{"formula": "rhombohedral indium monoselenide", "case": "-2.4% uniaxial strain along [11-20]", "xc": "r2SCAN+D3(BJ)", "c-axis length [angstrom]": 25.46, "volumetric mass density [g cm⁻³]": 5.504, "mean distance to the closest neighbouring atom [angstrom]": 2.633, "minimum distance from In to its nearest neighbors [angstrom]": 2.633, "longest In bond length in the first coordination shell [angstrom]": 2.785, "mean transverse normal strain [%]": 0.645, "experimental value": "unstrained InSe (rhombohedral, R3m): density 5.59 g/cm³; unstrained InSe (γ-3R, R3m): a = 4, c = 24.946 Å (single crystal)"}
{"formula": "CdHfO3", "sg": "R-3", "case": "+2.4% biaxial strain in the (10-10) plane", "xc": "HSE06 hybrid DFT", "c-axis length [angstrom]": 15.36, "volumetric mass density [g cm⁻³]": 8.312, "mean distance to the closest neighbouring atom [angstrom]": 2.087, "minimum distance from Hf to its nearest neighbors [angstrom]": 2.039, "longest Hf bond length in the first coordination shell [angstrom]": 2.164, "strain perpendicular to the (101̄0) plane [%]": -2.051}